First-principles data

[PBE0-D3(BJ)//ωB97X-D3(BJ)] dissociative ionization of gaseous ReS by electron impact to give Re + S⁺ + 2 e⁻ (remark: not checked against measurements; a ground state's spin is unsure): thermochemical reaction threshold ΔE(0 K) = 14.51 eV
[CCSD(T)//ωB97X-D3(BJ)] gas-phase dissociative ionization e⁻ + InCl2(OMe) → InCl2 + OCH3⁺ (rearranged) + 2 e⁻ (remark: not checked against measurements): thermochemical reaction threshold ΔE(0 K) = 10.13 eV
[ωB97M-V//ωB97X-D3(BJ)] gas-phase dissociative electron attachment e⁻ + TiCpBr3 → TiCpBr2⁻ + Br (remark: not checked against measurements; far from the other functionals): thermochemical reaction threshold ΔE(0 K) = 0.86 eV
[r²SCAN-D4//ωB97X-D3(BJ)] gas-phase dissociative ionization e⁻ + SbCl2(SMe) → SbCl2⁺ + SMe + 2 e⁻ (remark: not checked against measurements): thermochemical reaction threshold ΔE(0 K) = 10.79 eV
[B2GP-PLYP-D3(BJ)//ωB97X-D3(BJ)] gas-phase dissociative ionization e⁻ + MoMeCl2 → MoMeCl⁺ + Cl + 2 e⁻ (remark: not checked against measurements): thermochemical reaction threshold ΔE(0 K) = 12.12 eV
[CCSD(T)//ωB97X-D3(BJ)] the gas-phase dissociative electron attachment e⁻ + RhF3 → RhF2⁻ + F (remark: not checked against measurements): thermochemical reaction threshold ΔE(0 K) = -0.15 eV
[CCSD(T)//ωB97X-D3(BJ)] SH⁻ formation from Hf(SH)3 by gas-phase DEA with loss of neutral Hf(SH)2 (remark: not checked against measurements): thermochemical reaction threshold ΔE(0 K) = 1.53 eV
[B2GP-PLYP-D3(BJ)//ωB97X-D3(BJ)] F-loss channel forming OH⁻ in DEA to gaseous HOF (remark: not checked against measurements): thermochemical reaction threshold ΔE(0 K) = 0.11 eV
[ωB97M-V//ωB97X-D3(BJ)] gas-phase DI process e⁻ + MoH(CO)3 → 2e⁻ + MoH(CO)2⁺ + CO (remark: not checked against measurements; a ground state's spin is unsure): thermochemical reaction threshold ΔE(0 K) = 8.65 eV
[B2GP-PLYP-D3(BJ)//ωB97X-D3(BJ)] gas-phase dissociative electron attachment e⁻ + Sb(OMe) → Sb + OCH3⁻ (remark: not checked against measurements): thermochemical reaction threshold ΔE(0 K) = 1.01 eV
[PBE0-D3(BJ)//ωB97X-D3(BJ)] electron-induced heterolytic cleavage MoBr2(CO)2 → MoBr(CO)2⁺ + Br⁻ in the gas phase (remark: not checked against measurements; a ground state's spin is unsure): thermochemical reaction threshold ΔE(0 K) = 8.05 eV
[ωB97M-V//ωB97X-D3(BJ)] gas-phase ion-pair formation e⁻ + Rh(hfac)(cod) → Rh(hfac)⁻ + cod⁺ + e⁻, cod: 1,5-cyclooctadiene, hfac: hexafluoroacetylacetonato (remark: not checked against measurements; the double hybrid and the other functionals disagree; spin-contaminated): thermochemical reaction threshold ΔE(0 K) = 10.59 eV
[PBE0-D3(BJ)//ωB97X-D3(BJ)] electron-induced heterolytic cleavage SnCl3I → SnCl3⁺ + I⁻ in the gas phase (remark: not checked against measurements): thermochemical reaction threshold ΔE(0 K) = 8.14 eV
[ωB97M-V//ωB97X-D3(BJ)] dissociative electron attachment to gas-phase Hf(NH2)4 producing Hf(NH2)3⁻ and NH2 (remark: not checked against measurements): thermochemical reaction threshold ΔE(0 K) = 4.42 eV
[B2GP-PLYP-D3(BJ)//ωB97X-D3(BJ)] electron-induced heterolytic cleavage AlCl2(NH3) → AlCl(NH3)⁺ + Cl⁻ in the gas phase (remark: not checked against measurements): thermochemical reaction threshold ΔE(0 K) = 7.35 eV
[B2GP-PLYP-D3(BJ)//ωB97X-D3(BJ)] gas-phase ion-pair formation e⁻ + CoMe(CO) → Co(CO)⁺ + CH3⁻ + e⁻ (remark: not checked against measurements): thermochemical reaction threshold ΔE(0 K) = 9.71 eV
[B2GP-PLYP-D3(BJ)//ωB97X-D3(BJ)] gas-phase ion-pair formation e⁻ + SnMeF2 → SnF2⁻ + CH3⁺ + e⁻ (remark: not checked against measurements): thermochemical reaction threshold ΔE(0 K) = 9.40 eV
[B2GP-PLYP-D3(BJ)//ωB97X-D3(BJ)] dissociative electron attachment to gas-phase SnH(CF3) producing SnH⁻ and CF3 (remark: not checked against measurements): thermochemical reaction threshold ΔE(0 K) = 1.23 eV
[CCSD(T)//ωB97X-D3(BJ)] H-atom loss on electron ionization of gaseous Ge2H6 (products: GeH2(GeH3)⁺ + H + 2 e⁻) (remark: not checked against measurements): thermochemical reaction threshold ΔE(0 K) = 10.97 eV
[B2GP-PLYP-D3(BJ)//ωB97X-D3(BJ)] F⁺ fragment ion production via e⁻ + CF3O → COF2 + F⁺ + 2e⁻ in the gas phase, parent molecule: trifluoromethoxy radical (remark: not checked against measurements): thermochemical reaction threshold ΔE(0 K) = 18.32 eV
[B2GP-PLYP-D3(BJ)//ωB97X-D3(BJ)] SiH3⁺ + Zn + 2e⁻ fragmentation channel of gas-phase Zn(SiH3) under electron ionization (remark: not checked against measurements): thermochemical reaction threshold ΔE(0 K) = 8.61 eV
[B2GP-PLYP-D3(BJ)//ωB97X-D3(BJ)] OH⁻ formation from GeF(OH) by gas-phase DEA with loss of neutral GeF (remark: not checked against measurements): thermochemical reaction threshold ΔE(0 K) = 2.88 eV
[CCSD(T)//ωB97X-D3(BJ)] NH2⁻ formation from SnH(NH2)3 by gas-phase DEA with loss of neutral SnH(NH2)2 (remark: not checked against measurements): thermochemical reaction threshold ΔE(0 K) = 2.50 eV
[B2GP-PLYP-D3(BJ)//ωB97X-D3(BJ)] F-loss channel forming SiFBrI⁻ in DEA to gaseous SiF2BrI (remark: not checked against measurements): thermochemical reaction threshold ΔE(0 K) = 3.48 eV